First-principles data

At the GGA-PBEsol level, Nb2W3Mo4 in P-3m1 shows a density of electronic states g(E) within roughly 0.2 eV on either side of the Fermi level of 0.496 states/eV per atom, a GH of 123.1 GPa, an E_VRH of 321.1 GPa, an elastic constant C11 of 432.6 GPa, an elastic constant C12 of 186.4 GPa and an elastic constant C13 of 206.8 GPa.
According to r2SCAN meta-GGA, the (110) surface of Heusler MnRu2Sn (4.3 Å slab) (remark: not the ground state; doubtful) has a density of electronic states g(E) within roughly 0.2 eV on either side of the Fermi level of 0.782 states/eV per atom, a spin polarization near EF of 37.09 % and a maximum site-projected spin moment of 4.080 μ_B.
At the GGA-PBEsol level, the (100) surface of Ba5O4 in I4/m (8.7 Å slab) shows a density of electronic states g(E) within roughly 0.2 eV on either side of the Fermi level of 0.463 states/eV per atom.
According to N12, the (11-20) surface of TiNbNi2Zn2 in P-3m1 (8.5 Å slab) has a density of electronic states g(E) within roughly 0.2 eV on either side of the Fermi level of 0.973 states/eV per atom.
According to DFT-LDA, the (100) surface of Zr3CoSi2 in Pnma (10.5 Å slab) has a density of electronic states g(E) within roughly 0.2 eV on either side of the Fermi level of 0.701 states/eV per atom.
At the HSE06 hybrid DFT level, the (100) surface of Ti4Co in I4/m (14.0 Å slab) shows a density of electronic states g(E) within roughly 0.2 eV on either side of the Fermi level of 0.766 states/eV per atom.
According to r²SCAN+rVV10, a two-dimensional structure of Sn2Te3 in R-3m (1 monolayer) (remark: doubtful) has a density of electronic states g(E) within roughly 0.2 eV on either side of the Fermi level of 0.474 states/eV per atom.
According to HSE12s, the (010) surface of Y6N5F in C2/m (10.3 Å film) has a density of electronic states g(E) within roughly 0.2 eV on either side of the Fermi level of 0.178 states/eV per atom.